Calculated properties

Calculations on WC-type NbN with LDA (remark: doubtful: it includes the strain energy of another functional's geometry) yield an energy relative to the P63/mmc (form 1) structure of -182.0 meV/atom.